Computed values

1. a free-standing (101) film of 4 cation layers cut from rutile (P42/mnm) TiO2, bare: HSE06 on r2SCAN+rVV10 geometries (remark: this method missed its lab check; the k-mesh can miss a band edge) ionisation energy from the bulk band edge (mean of both faces) 7.59 eV
2. freestanding (100)-oriented tetragonal HfO2 (P42/nmc) thin film with a thickness of 8 cation layers, indexed on a 3.6 × 3.6 × 5.2 Å cell, with 1 × (O replaced by 2 Cl) on each face per 37 Å² cell: one-shot HSE06 on r2SCAN+rVV10 orbitals and geometries (remark: not checked against measurements; it may have no barrier to the lower form; only metastable; the k-mesh can miss a band edge) mean IE of the two faces 8.94 eV, electron affinity E_vac − EC (avg. of both sides) 3.72 eV, theoretical band gap Eg (counting any surface states) 5.22 eV
3. a free-standing (110) film of 8 cation layers cut from monoclinic (P21/c) Hf0.5Zr0.5O2, Hf and Zr in alternate planes, at -1.5% biaxial strain, bare: one-shot HSE06 on r2SCAN+rVV10 orbitals and geometries (remark: not checked against measurements; the k-mesh can miss a band edge) ionization energy of the surface with the higher vacuum level 6.66 eV, IE (lower-E_vac face) 6.61 eV, electron affinity (E_vac − EC), higher-E_vac face 1.47 eV, electron affinity (EA) on the lower-vacuum-level side 1.42 eV, theoretical band gap Eg (counting any surface states) 5.19 eV
4. unsupported 6-cation-layer (010) slab cleaved from ferroelectric o-ZrO2 (Pca21), polar axis c, at +3% biaxial strain, bare: HSE06 on r2SCAN+rVV10 geometries (remark: this method missed its lab check; it may have no barrier to the lower form; only metastable; the k-mesh can miss a band edge) ionisation energy from the bulk band edge (mean of both faces) 8.63 eV